a-InGaZnO (In:Ga:Zn = 5:1:6), O atom (bonded to 1 In, 1 Ga and 2 Zn; 2.84 Å from the defect) at interstitial H (charge -1; as H on metal; nearest metals Zn at 1.7 Å, Zn at 1.7 Å, Ga at 2.8 Å, Zn at 3.0 Å and In at 3.1 Å) / DFT (r2SCAN) (remark: such values missed their lab check; a learned potential made the glass; usually not the lowest form at this charge) / NQCC C_Q for ¹⁷O 1.77 MHz / electric-field-gradient (EFG) asymmetry η 0.80